DFT results

orthorhombic PtSi (Pnma), (001) surface, 5.9 Å film / rev-vdW-DF2 / E_vac − E_F: 4.90 eV [observed: PtSi (Pnma): work function = 4.97 eV]
InS (P63/mmc) / LDA (remark: doubtful: it includes the strain energy of another functional's geometry) / E_form: -0.63 eV per atom [observed: InS (Pnnm): formation enthalpy = -133.9 kJ/mol, or -0.6939 eV/atom (298 K)]
monoclinic BiSbTe₃ (C2/m), 2D sheet, 1-layer / HSE06@PBE / ionization energy: 5.36 eV
rutile titania, (100) slab, t_film = 7.0 Å / PBE / surface energy: 0.71 J m⁻² [observed: TiO2 (rutile, P42/mnm): mean surface energy = 2.2 J/m² (anhydrous surface)]
rhombohedral caesium oxide (Cs₂O) (R3̄m), (112̄0) slab, t_film = 4.3 Å / r2SCAN / ionization energy: 1.96 eV
tetragonal NiCo₄Fe₅ (P4/mmm), (110) slab, t_film = 5.9 Å / r2SCAN (remark: doubtful: it includes the strain energy of another functional's geometry) / surface energy: 2.44 J m⁻²
monoclinic InAl₂YN₄ (P2/m) / LDA / calculated band gap: 1.29 eV
antimony(III) telluride (Sb₂Te₃), neutral Te antisite on the Sb site (Te_Sb) in a sheet, supercell of 35 atoms / PBE / out-of-plane distance between the outermost atoms: 7.431 angstrom / average outward movement of the atoms coordinating the defect site: -0.003 angstrom / largest atomic shift in the host crystal: 0.043 angstrom
tetragonal SnCuO₂ (P4/nmm), (100) slab, t_film = 7.6 Å / PBEsol / E_vac − E_F: 4.64 eV
tetragonal ordered Cd₀.₅Zn₀.₅O (P4/mmm), (110) slab, t_film = 4.5 Å / PW91 / surface energy: 0.64 J m⁻²
WMoGe2Si2 (C2/m), (100) surface, 8.1 Å film / PBE / E_vac − E_F: 4.46 eV
Cu3Ni (Pm-3m) / PBEsol / theoretical density: 9.385 g cm⁻³ / mean distance to the closest neighbouring atom: 2.498 angstrom / mean Cu–neighbor distance (12 nearest neighbors): 2.498 angstrom / mean Ni–neighbor distance (12 nearest neighbors): 2.498 angstrom
triclinic Mn₄MgO₆ (P1̄), Ru atom occupying a Mn lattice site (Ru_Mn) (site 1 of 2), sublattice concentration 1/12 / AM05 (remark: doubtful: it includes the strain energy of another functional's geometry) / energy of substitution: 2.45 eV
orthorhombic Al₅Ni₃CoRu (Amm2) / PBE / magnetic moment: 0.09 μB per atom
trigonal Cd₃SSeTe (P3m1), neutral missing Te atom (v_Te) (site 2 of 2), 36-atom supercell, referenced to the pure elements / vdW-DF (remark: doubtful: it includes the strain energy of another functional's geometry) / E_form: 0.97 eV
Al2InGa3Sb6 (C2) / r2SCAN / N(E) within ~0.4 eV of E_F: 0.350 states/eV per atom